Computed values

DFT-r2SCAN run on YPt₄GaAl₂ (space group R3̄m, no. 166) finished: electrons per atom (filled shells, Y 4d) = 1.9, band centre from the Fermi level (filled shells, Y 4d) = -2.42 eV, electrons per atom (filled shells, Pt 5d) = 9.0, band centre from the Fermi level (filled shells, Pt 5d) = -3.92 eV, electrons per atom (filled shells, Ga 4s) = 1.1, band centre from the Fermi level (filled shells, Ga 4s) = -8.30 eV
r2SCAN+U run on CrTa2O5N (space group Pc) finished: electrons per atom (filled shells, Cr 3d) = 4.1, band centre from the valence band top (filled shells, Cr 3d) = -2.23 eV, electrons per atom (filled shells, Ta 5d) = 2.3, band centre from the valence band top (filled shells, Ta 5d) = -4.44 eV, electrons per atom (filled shells, O 2p) = 4.9, band centre from the valence band top (filled shells, O 2p) = -3.60 eV
DFT-r2SCAN run on YPdIn (space group Pnma, no. 62) finished: electrons per atom (filled shells, Y 4d) = 1.9, band centre from the Fermi level (filled shells, Y 4d) = -2.36 eV, electrons per atom (filled shells, Pd 4d) = 9.3, band centre from the Fermi level (filled shells, Pd 4d) = -3.49 eV, electrons per atom (filled shells, In 5s) = 1.1, band centre from the Fermi level (filled shells, In 5s) = -6.06 eV
DFT-r2SCAN run on LuAg4 (space group I4/m) finished: electrons per atom (filled shells, Lu 5d) = 2.4, band centre from the Fermi level (filled shells, Lu 5d) = -2.66 eV, electrons per atom (filled shells, Lu 4f) = 14, band centre from the Fermi level (filled shells, Lu 4f) = -5.37 eV, electrons per atom (filled shells, Ag 4d) = 9.8, band centre from the Fermi level (filled shells, Ag 4d) = -5.11 eV